Calculated properties

r2SCAN+rVV10 gives a free-standing (010) film of 6 cation layers cut from monoclinic (P21/c) HfO2 (with 1 × (O replaced by NH) on each face per 26 Å² cell) (remark: not checked against measurements) a surface stress f along the 5.09 Å cell axis (f > 0 for tension) of 0.43 N/m, an in-plane surface stress normal to the 5.09 Å lattice vector (positive = tensile) of 4.42 N/m and a surface shear stress magnitude along the 5.09 Å cell vector of 0.99 N/m.